DFT results

According to the Wannier-Mott model (on r²SCAN's masses and permittivity), Zn5SbTe3Br (space group P1, No. 1) has an exciton Bohr radius (Wannier-Mott model) of 44.4 Å and an exciton binding energy in the hydrogenic Wannier model of 0.021 eV. At the the Wannier-Mott model (on r²SCAN's masses and permittivity) level, spinel cadmium indium sulfide shows an exciton Bohr radius (Wannier-Mott model) of 26.7 Å and an exciton binding energy in the hydrogenic Wannier model of 0.043 eV. At the the Wannier-Mott model (on r²SCAN's masses and permittivity) level, ZnCu2B2Se5 (space group C2, No. 5) shows an exciton Bohr radius (Wannier-Mott model) of 38.8 Å and an exciton binding energy in the hydrogenic Wannier model of 0.022 eV. At the the Wannier-Mott model (on r²SCAN's masses and permittivity) level, LiKTe (space group Pnma, No. 62) shows an exciton Bohr radius (Wannier-Mott model) of 7.8 Å and an exciton binding energy in the hydrogenic Wannier model of 0.207 eV. According to the Wannier-Mott model (on r²SCAN's masses and permittivity), calcium hydride fluoride (space group P4/nmm, No. 129) has an exciton Bohr radius (Wannier-Mott model) of 3.8 Å and an exciton binding energy in the hydrogenic Wannier model of 0.669 eV. At the the Wannier-Mott model (on r²SCAN's masses and permittivity) level, weissbergite (thallium antimony sulfide) (space group P-1, No. 2) shows an exciton Bohr radius (Wannier-Mott model) of 20.4 Å and an exciton binding energy in the hydrogenic Wannier model of 0.036 eV. According to the Wannier-Mott model (on r²SCAN's masses and permittivity), CsAg3S2 (space group C2/m) has an exciton Bohr radius (Wannier-Mott model) of 18.8 Å and an exciton binding energy in the hydrogenic Wannier model of 0.061 eV. At the the Wannier-Mott model (on r²SCAN's masses and permittivity) level, CdBr2 (space group Cmcm) shows an exciton Bohr radius (Wannier-Mott model) of 8.6 Å and an exciton binding energy in the hydrogenic Wannier model of 0.227 eV. At the the Wannier-Mott model (on r²SCAN's masses and permittivity) level, LiGe2S (space group P-3m1) shows an exciton Bohr radius (Wannier-Mott model) of 248.0 Å and an exciton binding energy in the hydrogenic Wannier model of 0.003 eV. At the the Wannier-Mott model (on r²SCAN's masses and permittivity) level, barium telluride (space group Cmcm, No. 63) shows an exciton Bohr radius (Wannier-Mott model) of 17.2 Å and an exciton binding energy in the hydrogenic Wannier model of 0.067 eV. According to the Wannier-Mott model (on r²SCAN's masses and permittivity), HgCuTeI (space group R3m, No. 160) has an exciton Bohr radius (Wannier-Mott model) of 105.7 Å and an exciton binding energy in the hydrogenic Wannier model of 0.007 eV. At the the Wannier-Mott model (on r²SCAN's masses and permittivity) level, Cd3Ba4Li2P6 (space group Cmcm, No. 63) shows an exciton Bohr radius (Wannier-Mott model) of 16.1 Å and an exciton binding energy in the hydrogenic Wannier model of 0.047 eV. At the the Wannier-Mott model (on r²SCAN's masses and permittivity) level, SnZnLi2S4 (space group Pc, No. 7) shows an exciton Bohr radius (Wannier-Mott model) of 9.4 Å and an exciton binding energy in the hydrogenic Wannier model of 0.165 eV. At the the Wannier-Mott model (on r²SCAN's masses and permittivity) level, KCu3Te2 (space group C2/m) shows an exciton Bohr radius (Wannier-Mott model) of 35.5 Å and an exciton binding energy in the hydrogenic Wannier model of 0.024 eV. At the the Wannier-Mott model (on r²SCAN's masses and permittivity) level, chalcopyrite copper gallium sulfide (space group I-42d, No. 122) shows an exciton Bohr radius (Wannier-Mott model) of 31.0 Å and an exciton binding energy in the hydrogenic Wannier model of 0.031 eV. According to the Wannier-Mott model (on r²SCAN's masses and permittivity), LiInS2 (space group P-4m2) has an exciton Bohr radius (Wannier-Mott model) of 14.2 Å and an exciton binding energy in the hydrogenic Wannier model of 0.108 eV. According to the Wannier-Mott model (on r²SCAN's masses and permittivity), Li3GaN2 (space group Ia-3) has an exciton Bohr radius (Wannier-Mott model) of 10.8 Å and an exciton binding energy in the hydrogenic Wannier model of 0.141 eV. According to the Wannier-Mott model (on r²SCAN's masses and permittivity), CdCa2As2 (space group Cmc21, No. 36) has an exciton Bohr radius (Wannier-Mott model) of 48.7 Å and an exciton binding energy in the hydrogenic Wannier model of 0.016 eV. According to the Wannier-Mott model (on r²SCAN's masses and permittivity), MgCu2GeSe4 (space group Pmn21, No. 31) has an exciton Bohr radius (Wannier-Mott model) of 52.1 Å and an exciton binding energy in the hydrogenic Wannier model of 0.016 eV. At the the Wannier-Mott model (on r²SCAN's masses and permittivity) level, AlInHgTe4 (space group I-4, No. 82) shows an exciton Bohr radius (Wannier-Mott model) of 53.5 Å and an exciton binding energy in the hydrogenic Wannier model of 0.015 eV. According to the Wannier-Mott model (on r²SCAN's masses and permittivity), SrMg5As4 (space group P-3m1) has an exciton Bohr radius (Wannier-Mott model) of 46.1 Å and an exciton binding energy in the hydrogenic Wannier model of 0.019 eV.